DFT results

| Compound | Symmetry | Case | measured | Method | Calculated VBM–CBM gap [eV] |
|---|---|---|---|---|---|
| AgCuNiSn | Pmm2, #25 | - | - | GGA-PBEsol | 0.0 |
| IrIn | Pm-3m, #221 | +3% (001) biaxial strain | - | AM05 | 0.0 |
| NaScI4 | - | nanosheet | - | RPBE | 1.7 |
| C36 NbCo2 | P63/mmc, #194 | - | NbCo2 (MgCu2 type, Fd-3m): band gap = 0 eV (a metal, no gap) | GGA-PBEsol | 0.0 |
| Al3P2As | P3m1, #156 | +1.6% (0001) biaxial strain | - | PBE0@PBE | 2.8 |
| SrBiO2I | Cmcm | -1.5% uniaxial strain along [100] | - | HSE06@PBE | 3.8 |
| PbSnCTe | R3m, #160 | uniaxial [11-20] strain of +3%, laterally clamped | - | GGA-PBE | 0.0 |
| Sb3As | R-3m | - | - | HSE | 0.0 |